Calculated properties

PBE gives GdScO3 (Pnma) (+1% biaxial strain in the (001) plane) a longest distance from Gd to its first shell of neighbours of 2.926 Å and a strain normal to the (001) plane of -0.801 %.
PBEsol gives monoclinic gadolinium(III) oxide (biaxially strained by -1.2% in the (001) plane) a longest distance from Gd to its first shell of neighbours of 2.707 Å and a strain normal to the (001) plane of 0.784 %.